DFT results

Q: What does HSE06 hybrid DFT give for a neutral La vacancy (next to 6 P) in La5P4Sb (space group C2/m) (30-atom cell)?
A: The density of states within about 0.4 eV of the Fermi level is 0.428 states/eV per atom.